| compound | space group | system | theory | result |
|---|---|---|---|---|
| Ta<sub>2</sub>TiC<sub>3</sub> | P-3m1, #164 | Si<sub>C</sub> center (site 4 of 4), 1 of 24 replaced | DFT (r2SCAN) | electronic density of states near the Fermi level (within about 0.4 eV) 0.287 states/eV per atom |
| V<sub>5</sub>GaGe<sub>2</sub> | I4/mcm, #140 | - | DFT (PBEsol) | electronic density of states near the Fermi level (within about 0.4 eV) 0.833 states/eV per atom; Voigt–Reuss–Hill shear modulus 99.38 GPa; modulus of elasticity (Hill average) 253.3 GPa; elastic stiffness coefficient c<sub>11</sub> 382.0 GPa; elastic stiffness coefficient c<sub>12</sub> 108.8 GPa; elastic stiffness coefficient c<sub>13</sub> 97.91 GPa |
| platinum | Fm-3m, #225 | - | r2SCAN+rVV10 | electronic density of states near the Fermi level (within about 0.4 eV) 1.452 states/eV per atom |
| ZrMo<sub>2</sub>N<sub>3</sub> | P6<sub>3</sub>/mcm, #193 | B<sub>N</sub> center, doped with 16.7% boron | hybrid DFT (HSE06) | electronic density of states near the Fermi level (within about 0.4 eV) 0.222 states/eV per atom |
| Mg<sub>8</sub>Ni<sub>5</sub>PdCu<sub>2</sub> | P2/m, #10 | - | DFT (PBEsol) | electronic density of states near the Fermi level (within about 0.4 eV) 0.480 states/eV per atom; enthalpy of mixing ΔH<sub>mix</sub> from the R-3m end members Mg<sub>4</sub>Pd<sub>3</sub>Cu and Mg<sub>4</sub>Ni<sub>3</sub>Cu 3.872 meV/atom |
| AuCu<sub>6</sub>Sn<sub>5</sub> | Pm, #6 | In<sub>Sn</sub> center (site 4 of 5), 1 of 10 replaced | DFT (r2SCAN) | electronic density of states near the Fermi level (within about 0.4 eV) 0.349 states/eV per atom |
| Sc<sub>4</sub>IrCoNi<sub>2</sub> | R-3m, #166 | Ti<sub>Sc</sub> center (8-fold site), 1 of 16 replaced | BEEF-vdW | electronic density of states near the Fermi level (within about 0.4 eV) 0.674 states/eV per atom |
| PtPd<sub>3</sub>In<sub>4</sub> | R3, #146 | Pd<sub>In</sub><sup>×</sup> center (next to 6 In, 6 Pd and 1 Pt), 32-atom supercell | DFT (PBEsol) | electronic density of states near the Fermi level (within about 0.4 eV) 0.395 states/eV per atom |
| Ta4GaSe4S4 | F-43m | - | DFT (r2SCAN) | electronic density of states near the Fermi level (within about 0.4 eV) 0.529 states/eV per atom |
| Pd<sub>2</sub>NiSn<sub>4</sub> | R-3m, #166 | Sb<sub>Sn</sub> center (7-fold site), 1 of 16 replaced | hybrid DFT (HSE06) | electronic density of states near the Fermi level (within about 0.4 eV) 0.304 states/eV per atom |
| SrPtGa<sub>3</sub> | C2/c, #15 | Si<sub>Ga</sub> center (5-fold site), 1 of 18 replaced | DFT (PBEsol) | electronic density of states near the Fermi level (within about 0.4 eV) 0.329 states/eV per atom |
| Fe2Pt5Pd5 | C2/m | neutral Fe-on-Pt antisite (next to 2 Fe, 7 Pd and 3 Pt), 36-atom cell | DFT (r2SCAN) | electronic density of states near the Fermi level (within about 0.4 eV) 0.748 states/eV per atom; spin polarization near the Fermi level -23.93 %; net spin magnetic moment per cell 33.58 μB; highest spin moment of any atom 3.574 μB |
| TaZn<sub>3</sub> | P4/mmm, #123 | Mn<sub>Ta</sub> center, 1 of 8 replaced | DFT (r2SCAN) | electronic density of states near the Fermi level (within about 0.4 eV) 0.256 states/eV per atom; spin polarization near the Fermi level 2.28 %; net spin magnetic moment per cell 3.576 μB; highest spin moment of any atom 3.560 μB |
| NiAl6 | P-1 | - | BLYP | electronic density of states near the Fermi level (within about 0.4 eV) 0.372 states/eV per atom |
| Nb<sub>4</sub>Sn<sub>3</sub> | I4/mmm, #139 | - | hybrid DFT (HSE06) | electronic density of states near the Fermi level (within about 0.4 eV) 0.437 states/eV per atom |
| Mg<sub>2</sub>InBi | P4/mmm, #123 | As<sub>Bi</sub> center, 1 of 8 replaced | DFT (PBEsol) | electronic density of states near the Fermi level (within about 0.4 eV) 0.386 states/eV per atom |